Computed values

With r2SCAN+rVV10, we obtain for single Sn atom on suspended single-layer 1T-TiS₂ with one V_S in the top face (remark: this method missed its lab check) a most favourable site energy per Sn atom relative to bulk Sn of 0.15 eV and an energy at the most stable site relative to an adatom on the pristine sheet of 0.21 eV.